DFT results

compound, symmetry, case, method, remark, result, observed
Cd3GeS3Te, Amm2, on the lattice of Cd3SnS3Te, PBEsol, -, density of states within about 0.2 eV of the Fermi energy 0.095 states/eV per atom, -
GaP5Sc2Y2, R-3m, -, r²SCAN+SOC, -, density of states within about 0.2 eV of the Fermi energy 0.126 states/eV per atom, -
MoTa4Zr, Amm2, -, LAK, -, density of states within about 0.2 eV of the Fermi energy 1.233 states/eV per atom, -
GeHf3Ru3Si2, P-62m, -, r²SCAN, -, density of states within about 0.2 eV of the Fermi energy 0.405 states/eV per atom, -
AsLaNi, P63/mmc, same cell size and shape as LaNiSb, HSE06, -, density of states within about 0.2 eV of the Fermi energy 0.135 states/eV per atom; maximum atom-resolved spin moment 0.000 Bohr magnetons, -
Ni7Rh, Fm-3m, -, r²SCAN, -, density of states within about 0.2 eV of the Fermi energy 1.201 states/eV per atom; spin polarisation in the vicinity of the Fermi level -74.15 %; maximum atom-resolved spin moment 0.877 Bohr magnetons, -
Ag (metallic silver), Im-3m, [001] axis strained uniaxially by +1.2%, PBEsol, -, density of states within about 0.2 eV of the Fermi energy 0.278 states/eV per atom; mean Fermi velocity ⟨v_F⟩ 13.78 10⁵ m/s; strain energy E_s -1.392 meV atom⁻¹; axial stress under uniaxial loading (tensile positive) -1.397 GPa, -
CdSe (cadmium(II) selenide), P63/mmc, -, PBEsol, -, density of states within about 0.2 eV of the Fermi energy 0.056 states/eV per atom; G_H 13.26 GPa; modulus of elasticity (Hill average) 37.44 GPa; elastic stiffness constant C11 92.30 GPa; elastic stiffness constant C12 60.63 GPa; elastic stiffness constant C13 54.02 GPa, "CdSe (P63mc): shear modulus = 15.3 GPa, Young's modulus = 50 GPa"
Au5Mo3, Pmm2, -, AM05, -, density of states within about 0.2 eV of the Fermi energy 0.494 states/eV per atom, -
Al5Co2CuPtRu, Cm, -, EV93, -, density of states within about 0.2 eV of the Fermi energy 0.598 states/eV per atom, -
CCaRu, P4/nmm, -, LDA, -, density of states within about 0.2 eV of the Fermi energy 0.421 states/eV per atom, -
Sc2CoSnGe, C2/m, -, LDA, -, density of states within about 0.2 eV of the Fermi energy 0.632 states/eV per atom, -
HCl (hydrogen chloride), Fm-3m, at 1.5 GPa, HSE06, -, density of states within about 0.2 eV of the Fermi energy 0.188 states/eV per atom; mean Fermi velocity ⟨v_F⟩ 3.154 10⁵ m/s, -
Nb4Si3, I4/mmm, -, rMS-RPBEl, -, density of states within about 0.2 eV of the Fermi energy 0.584 states/eV per atom, -
ZrS, P4/nmm, -, LDA, -, density of states within about 0.2 eV of the Fermi energy 0.716 states/eV per atom; mean Fermi velocity ⟨v_F⟩ 4.503 10⁵ m/s, -
YbPd2Pt, P4/mmm, -0.8% biaxial strain in the (001) plane, r²SCAN+D3(BJ)-ATM, "doubtful: the average over energy may be far from the value at the Fermi level itself, and can even change the other way", density of states within about 0.2 eV of the Fermi energy 4.404 states/eV per atom, -